DFT results

MoNb5W4(101) slab (space group P4/mmm, tetragonal), 9.4 Å thick film | DFT (PBEsol) | work function φ: 3.99 eV